Computed values

| Crystal | Theory | me* (DOS) [m₀] | Effective conduction band density of states (300 K) [cm^-3] | Energy difference between the first and second conduction bands [eV] | Effective mass of holes [m₀] | Hole density-of-states effective mass [m₀] | Effective DOS Nv (T = 300 K) [cm^-3] |
|---|---|---|---|---|---|---|---|
| spinel CdSe4Y2 | r²SCAN+rVV10 | 0.21 | 2.5e+18 | 1.18 | 0.86 | 2.1 | 7.8e+19 |